Computed values

formula  space group  method  formation energy [eV per atom]
double perovskite Sr2LuSbO6  P21/c  DFT (r2SCAN)  -2.95